Calculated properties

| Compound | Symmetry | Case | Method | Remark | Isotropic part of the ¹¹⁵In hyperfine interaction [MHz] | b(¹¹⁵In) (A∥ = a + 2b) [MHz] |
|---|---|---|---|---|---|---|
| InGaZnO4 | P2/m | Re on Ga's site, Ga and Zn ordered in rows, charge +3, spin 1/2, about Cs symmetry, nucleus: In with 6 O at 2.11 to 2.36 Å, 3.72 Å from the atom with the most spin, mean of 2 alike | r²SCAN on HSE06 geometries | the isotropic part lacks core polarization | 20.5 | 1.36 |
| c-In₂O₃ | - | Sc_{In}, charge +1, spin 1/2, on the In site with 6 O at a mean 2.19 Å, about C1 symmetry, nucleus: In with 6 O at 2.12 to 2.21 Å, 2.21 Å from the atom with the most spin | PBEsol on HSE06 geometries | the isotropic part lacks core polarization | -88.7 | -1.80 |